DFT results

| compound | system | theory | remark | result |
|---|---|---|---|---|
| initially bare amorphous InGaZnO4, then modified (added HCl: 6.0 per nm²) | recoil ejection of ZnCl from the surface, kick along the outward normal to the group ZnCl as a whole, which has 1 Zn-O and 2 Zn-Cl bonds to the surface and whose Zn lies 1.76 Å below the highest atom, 1.16 nm² cell at 0 K, one trajectory after a recoil of 4.814 eV, the departing fragment being the kicked atoms with any ligands that hung on them, less any that have broken away | r2SCAN molecular dynamics | may be off, as the trajectory didn't conserve energy well; a learned potential made the glass | local magnetic moment of the ejected fragment (atomic spheres) at 181.3 fs 0.00 Bohr magnetons; local magnetic moment of the ejected fragment (atomic spheres) at 245.8 fs 0.00 Bohr magnetons |
| fluorinated m-HfO2(001) with a bridging-F coverage of 7.6 nm⁻², subsequently modified by exchanging O for 2 F at 5.7 nm⁻² | recoil ejection of HfF from the surface, kick along the outward normal to the group HfF as a whole, which has 2 Hf-O and 5 Hf-F bonds to the surface and whose Hf lies 1.61 Å below the highest atom, 1.06 nm² cell at 0 K, one trajectory after a recoil of 7.658 eV, the departing fragment being the kicked atoms with any ligands that hung on them, less any that have broken away | r2SCAN molecular dynamics | may be off, as the trajectory didn't conserve energy well | local magnetic moment of the ejected fragment (atomic spheres) at 20.04 fs 0.00 Bohr magnetons; local magnetic moment of the ejected fragment (atomic spheres) at 41.04 fs 0.00 Bohr magnetons; local magnetic moment of the ejected fragment (atomic spheres) at 65.04 fs 0.00 Bohr magnetons; local magnetic moment of the ejected fragment (atomic spheres) at 98.04 fs 0.00 Bohr magnetons; local magnetic moment of the ejected fragment (atomic spheres) at 137.04 fs 0.00 Bohr magnetons; local magnetic moment of the ejected fragment (atomic spheres) at 188.04 fs 0.00 Bohr magnetons |
| initially bare Al(110), then modified (added O: 1.1 per nm²) | recoil ejection of AlO from the surface, kick along the outward normal to the group AlO as a whole with ligands that it shared with its neighbours, which has 6 Al-Al and 2 O-Al bonds to the surface and whose Al lies 0.43 Å below the highest atom, 0.90 nm² cell at 0 K, one trajectory after a recoil of 6.105 eV, the departing fragment being the kicked atoms with any ligands that hung on them, less any that have broken away | r2SCAN molecular dynamics | - | local magnetic moment of the ejected fragment (atomic spheres) at 9.97 fs 0.00 Bohr magnetons; local magnetic moment of the ejected fragment (atomic spheres) at 20.9 fs 0.00 Bohr magnetons; local magnetic moment of the ejected fragment (atomic spheres) at 34.32 fs 0.00 Bohr magnetons; local magnetic moment of the ejected fragment (atomic spheres) at 50.14 fs 0.00 Bohr magnetons; local magnetic moment of the ejected fragment (atomic spheres) at 64.28 fs 0.00 Bohr magnetons; local magnetic moment of the ejected fragment (atomic spheres) at 80.74 fs 0.00 Bohr magnetons |
| GaN(0001), with three Cl for every four top Ga atoms | recoil ejection of Ga from the surface, kick along the outward normal to the Ga atom, which has 3 Ga-N and 2 Ga-Cl bonds to the surface and lies 2.12 Å below the highest atom, 1.05 nm² cell at 0 K, one trajectory after a recoil of 7.093 eV, the departing fragment being the kicked atoms with any ligands that hung on them, less any that have broken away | r2SCAN molecular dynamics | may be off, as the trajectory didn't conserve energy well | local magnetic moment of the ejected fragment (atomic spheres) at 219.34 fs 0.00 Bohr magnetons; local magnetic moment of the ejected fragment (atomic spheres) at 373.72 fs 0.00 Bohr magnetons; local magnetic moment of the ejected fragment (atomic spheres) at 424.24 fs 0.00 Bohr magnetons; local magnetic moment of the ejected fragment (atomic spheres) at 488.8 fs 0.00 Bohr magnetons |
| initially adsorbate-free W(110) slab with H added at an areal density of 28.3 nm⁻² | recoil ejection of WH from the surface, kick along the outward normal to the group WH as a whole, which has 10 W-W and 4 W-H bonds to the surface and whose W lies 1.73 Å below the highest atom, 0.85 nm² cell at 0 K, one trajectory after a recoil of 11.28 eV, the departing fragment being the kicked atoms with any ligands that hung on them, less any that have broken away | r2SCAN molecular dynamics | - | local magnetic moment of the ejected fragment (atomic spheres) at 178.2 fs 1.89 Bohr magnetons; local magnetic moment of the ejected fragment (atomic spheres) at 249.14 fs 1.84 Bohr magnetons; local magnetic moment of the ejected fragment (atomic spheres) at 332.56 fs 1.88 Bohr magnetons; local magnetic moment of the ejected fragment (atomic spheres) at 420.19 fs 1.91 Bohr magnetons |
| monolayer of MoS2, then modified (S replaced by 2 O: 11.5 per nm²) | recoil ejection of MoO4 from the surface, kick along the outward normal to the group MoO4 as a whole with ligands that it shared with its neighbours, which has 2 Mo-O and 3 O-Mo bonds to the surface and whose Mo lies 1.85 Å below the highest atom, 1.40 nm² cell at 0 K, one trajectory after a recoil of 24.06 eV, the departing fragment being the kicked atoms with any ligands that hung on them, less any that have broken away | r2SCAN molecular dynamics | - | local magnetic moment of the ejected fragment (atomic spheres) at 85.38 fs 0.00 Bohr magnetons; local magnetic moment of the ejected fragment (atomic spheres) at 101.88 fs 0.00 Bohr magnetons; local magnetic moment of the ejected fragment (atomic spheres) at 118.45 fs 0.00 Bohr magnetons; local magnetic moment of the ejected fragment (atomic spheres) at 141.22 fs 0.00 Bohr magnetons; local magnetic moment of the ejected fragment (atomic spheres) at 164.05 fs 0.00 Bohr magnetons; local magnetic moment of the ejected fragment (atomic spheres) at 173.51 fs 0.00 Bohr magnetons |
| α-quartz SiO2(0001), bare surface closed by siloxane (Si–O–Si) bridges, with HF added at 4.9 per nm² | recoil ejection of Si(OH)2 from the surface, kick along the outward normal to the group Si(OH)2 as a whole, which has 2 Si-O bonds to the surface and whose Si lies 1.32 Å below the highest atom, 1.44 nm² cell at 0 K, one trajectory after a recoil of 19.47 eV, the departing fragment being the kicked atoms with any ligands that hung on them, less any that have broken away | r2SCAN molecular dynamics | - | local magnetic moment of the ejected fragment (atomic spheres) at 110.17 fs 0.00 Bohr magnetons; local magnetic moment of the ejected fragment (atomic spheres) at 140.72 fs 0.00 Bohr magnetons; local magnetic moment of the ejected fragment (atomic spheres) at 176.39 fs 0.00 Bohr magnetons |
| β-Si3N4(0001) with 6.0 F and 6.0 NH per nm² | recoil ejection of SiF from the surface, kick along the outward normal to the group SiF as a whole, which has 3 Si-N bonds to the surface and whose Si lies 1.28 Å below the highest atom, 1.50 nm² cell at 0 K, one trajectory after a recoil of 21.86 eV, the departing fragment being the kicked atoms with any ligands that hung on them, less any that have broken away | r2SCAN molecular dynamics | - | local magnetic moment of the ejected fragment (atomic spheres) at 76.17 fs 0.17 Bohr magnetons; local magnetic moment of the ejected fragment (atomic spheres) at 119.61 fs 0.02 Bohr magnetons |